DFT results

| Formula | System | Theory | max. SiBr restoring force [eV/Å] | Outward z-displacement of SiBr at the point of maximum force [Å] | off-normal angle of the SiBr trajectory as it gets clear of the surface [°] | E_trans,∥(SiBr) on clearing the surface [eV] | Internal kinetic energy E_kin,int of SiBr on clearing the surface [eV] | Kinetic energy in the slab upon escape of the SiBr species [eV] |
|---|---|---|---|---|---|---|---|---|
| hydrogen-terminated silicon (111) surface (one H per topmost atom) after replacing 7.8 hydrogen atoms per square nanometer with bromine | recoil ejection of SiBr from the surface, 16.16 eV center-of-mass recoil of SiBr along the outward normal, with its Si atom 2.23 Å below the highest atom and 3 Si-Si bonds to the substrate, cell area 1.15 nm², T = 0 K, one trajectory | r²SCAN molecular dynamics | 4.39 | 1.12 | 1 | 0.00 | 0.31 | 0.89 |